HSE06@PBE gives a nanosheet of Sn4SeS7 a computed smallest direct gap of 2.212 eV.
SCAN predicts that B2 CoHf in #221 has a density of states within about 0.2 eV of the Fermi level of 0.383 states/eV per atom, a mean Fermi velocity of 6.041 10⁵ m/s, a spin polarisation near the Fermi level of 50.73 % and a largest spin moment on one atom of 1.421 μB.
EAM (force field) gives L10 CoPd a volume of 13.2 Å³ per atom.
DFT (PBEsol) predicts that MoAg in Pm-3m (remark: without LO-TO splitting) has a highest zone-center phonon of 177 cm⁻¹.